Simulation summary

crystal; case; theory; remark; core-level O 1s binding energy (from the Fermi level, calibrated to one measured line) [eV]
clean NiSi(010) (Pnma setting, b the shortest axis); "O atom (bonded to C; one of 4 alike) of intact adsorbed W(CO)6, areal coverage of 0.89 per square nanometer"; PBEsol ΔSCF on r2SCAN+rVV10 geometries; "its lab check passed, but had no case like this; the thin slab distorts; the surface is metastable, as it has a lower form; a bond of the surface opens"; 532.38